Calculated properties

perovskite-type Mn4C was studied in MN15-L (remark: doubtful), where its average DOS within approximately ±0.2 eV of the Fermi level equals 0.383 states/eV per atom, its spin polarisation in the vicinity of the Fermi level equals 5.02 % and its maximum site-projected spin moment equals 4.517 μB.